Computed values

6H-PbI$_{2}$ (space group P3m1, no. 156), sheet, 2L
functional: DFT-LDA
E$_{vac}$ − E$_{CBM}$: 4.2 eV